Computed values

1. Ag2Pd5Se (I4mm): MS-B86bl E_f -0.05 eV per atom
2. Au3PTe2S2 (Pc): DFT (PBEsol) E_f 0.03 eV per atom
3. Fe4As3PSe4 (P-1), P-1 configuration, 40% heteroatomic pairs: MACE-MPA-0 (machine-learned potential) E_f -0.33 eV per atom
4. RuCo2PdNi4 (Pmmm): OFR2 (remark: doubtful: it includes the strain energy of another functional's geometry) E_f 0.10 eV per atom
5. Y2OsPt3Si4 (P-4m2): hybrid DFT (HSE06) E_f -1.18 eV per atom
6. AgK2Br7 (I4/mmm): MS1 E_f -0.86 eV per atom
7. NaPbRhH6 (F-43m): MACE-MPA-0 (machine-learned potential) E_f -0.16 eV per atom
8. HfAg3 (Pm-3m): DFT (PBEsol) E_f 0.19 eV per atom
9. InNi2Gd2 (P4/mbm): DFT (r2SCAN) E_f -0.45 eV per atom
10. AgKRbSb (P-6m2): revTPSS (remark: doubtful: it includes the strain energy of another functional's geometry) E_f -0.23 eV per atom
11. BiIn2AgSe2 (I-4m2): DFT (r2SCAN) E_f -0.32 eV per atom
12. Pt2RhFe5 (I4/mmm): DFT (r2SCAN) (remark: doubtful: it includes the strain energy of another functional's geometry) E_f -0.17 eV per atom
13. PtGe7SeTe7 (Cm): DFT (r2SCAN) E_f -0.03 eV per atom
14. In3GaAs2Sb2 (Pm): rev-vdW-DF2 E_f -0.10 eV per atom
15. SrPtSbAs (P-1): DFT (PBEsol) E_f -0.79 eV per atom
16. Ag2Cs3I (P4/mmm): MACE-MPA-0+D3(BJ) (machine-learned potential) E_f -0.50 eV per atom
17. MgSrSCl2 (P2/m): rVV10 E_f -2.16 eV per atom
18. GeMo2C2Sn (I-4m2): hybrid DFT (HSE06) E_f 0.96 eV per atom
19. Cu3V (P63/mmc): DFT (PBEsol) E_f 0.19 eV per atom
20. Zn4MgSe5 (I4/mmm): GAM (remark: doubtful: it includes the strain energy of another functional's geometry) E_f -0.20 eV per atom
21. Hf3Co2Ge4 (C2/m): RPA@r2SCAN (remark: doubtful: it includes the strain energy of another functional's geometry) E_f -0.49 eV per atom
22. AgGdMg2 (I4/mmm): DFT (PBEsol) E_f -0.10 eV per atom
23. YVO4 (I41/amd): WC (remark: doubtful: it includes the strain energy of another functional's geometry) E_f -3.10 eV per atom
24. Pb3PdBa (I4mm): PET-OMat-S (machine-learned potential) E_f -0.46 eV per atom
25. HfWTe4 (Cm): r2SCAN+rVV10 E_f -0.36 eV per atom
26. CrW4NbTiTa (R-3m), R-3m configuration, 0% heteroatomic pairs: OFR2 (remark: doubtful: it includes the strain energy of another functional's geometry) E_f 0.03 eV per atom
27. MoV2Si5C8 (R3m): BEEF-vdW (remark: doubtful: it includes the strain energy of another functional's geometry) E_f 0.03 eV per atom
28. Ir2W3Ta (Cmmm): r2SCAN+rVV10 E_f -0.20 eV per atom
29. Al2CuIr2MnZr2 (P-4m2): hybrid DFT (HSE06) E_f -0.62 eV per atom
30. MnCdSe2 (Cm): DFT (PBEsol) E_f -0.39 eV per atom
31. Cu3TaSe4 (I-42m): DFT (PBEsol) E_f -0.29 eV per atom
32. TaP (P-6m2): mBEEF E_f -0.88 eV per atom